Calculated properties

[DFT-PBEsol] MoW2S3Se3, two-dimensional (2D) nanosheet (remark: doubtful): ionization potential = 5.9 eV
[DFT (LDA)] Ga6Se5S, two-dimensional (2D) nanosheet: ionization potential = 5.9 eV
[MS2] stannic sulfide, two-dimensional (2D) nanosheet: ionization potential = 7.1 eV
[DFT-PBE] tin(II) oxide, two-dimensional (2D) nanosheet: ionization potential = 5.2 eV
[vdW-DF-C09] ZrSSe, sheet, +1.6% biaxial strain in its plane (remark: doubtful): ionization potential = 5.8 eV
[DFT-PBE] InGaSe2, sheet: ionization potential = 5.9 eV
[HSEsol] GeS, sheet: ionization potential = 4.9 eV
[DFT-PBE] WSeTe, sheet, -2% biaxial strain in its plane (remark: doubtful): ionization potential = 5.2 eV
[SCAN] PbSnI4, two-dimensional (2D) nanosheet: ionization potential = 6.3 eV
[hybrid DFT (HSE06)] SnGeRhVTe6, two-dimensional (2D) nanosheet, strained +4.8% along both in-plane axes (remark: doubtful): ionization potential = 5.7 eV
[DFT (r2SCAN)] cadmium diiodide, two-dimensional (2D) nanosheet: ionization potential = 6.6 eV
[DFT-PBE] WSSe, sheet (remark: doubtful): ionization potential = 5.8 eV
[HSE03] GeSb2STe3, sheet, +3% uniaxial strain in its plane, at right angles to a shortest lattice vector, other dimensions held (remark: doubtful): ionization potential = 5.4 eV
[hybrid DFT (HSE06)] GeBi2Te4, two-dimensional (2D) nanosheet, strained +0.5% along both in-plane axes (remark: doubtful): ionization potential = 4.8 eV
[DFT-PBEsol] HfPtSe2Te2, two-dimensional (2D) nanosheet, strained +1.5% along both in-plane axes (remark: doubtful): ionization potential = 4.9 eV
[DFT (LDA)] ordered InTe0.5Se0.25S0.25, two-dimensional (2D) nanosheet (remark: doubtful): ionization potential = 5.5 eV
[DFT-PBE] manganese thiophosphate, two-dimensional (2D) nanosheet, strained +1.5% along both in-plane axes: ionization potential = 5.4 eV
[DFT-PBEsol] Sn3S4Se2, two-dimensional (2D) nanosheet: ionization potential = 6.2 eV
[DFT-PBEsol] GST-124, two-dimensional (2D) nanosheet (remark: doubtful): ionization potential = 5.1 eV
[PBEsol+D3(BJ)] gallium monoselenide, two-dimensional (2D) nanosheet: ionization potential = 5.8 eV
[DFT-PBE] ordered AgGaSe0.5S0.5Te, two-dimensional (2D) nanosheet, with the lattice vectors of In2Ga2SeSTe2: ionization potential = 3.7 eV
[DFT-PBEsol] ordered SnNCl0.75Br0.25, two-dimensional (2D) nanosheet, with the lattice vectors of Ti4N4Cl3Br (remark: doubtful): ionization potential = 5.8 eV
[MS2] indium(II) selenide, two-dimensional (2D) nanosheet: ionization potential = 6.2 eV
[revPBE] HfSnSeS3, two-dimensional (2D) nanosheet, uniaxially strained in-plane by -1.6%, normal to a shortest lattice vector: ionization potential = 6.3 eV
[DFT-PBE] ordered GaSe0.5S0.5, two-dimensional (2D) nanosheet: ionization potential = 5.5 eV
[DFT (LDA)] GeSb2Se4, sheet (remark: doubtful): ionization potential = 4.9 eV
[HSE06@PBE] ordered MoS1.5Te0.5, two-dimensional (2D) nanosheet, strained +3% along both in-plane axes: ionization potential = 5.5 eV
[HSEsol] copper aluminium ditelluride, two-dimensional (2D) nanosheet: ionization potential = 5.1 eV
[PBE+SOC] SnSSe, two-dimensional (2D) nanosheet (remark: doubtful): ionization potential = 5.9 eV
[DFT (r2SCAN)] In3Se2S, two-dimensional (2D) nanosheet, strained +1.5% along both in-plane axes (remark: doubtful): ionization potential = 6.3 eV
[DFT (r2SCAN)] TeI, sheet, -0.75% biaxial strain in its plane: ionization potential = 5.6 eV
[DFT (r2SCAN)] BiSbSTe2, two-dimensional (2D) nanosheet (remark: doubtful): ionization potential = 5.4 eV